Calculated properties

At the GGA-PBE level, Ag2 Co3 Cu1 Ir6 [Pm] (remark: doubtful: it includes the strain energy of another functional's geometry) shows a mixing enthalpy with respect to Pm Co$_{9}$Ag$_{2}$Cu and Pm Ir$_{9}$Ag$_{2}$Cu of 3.846 meV/atom.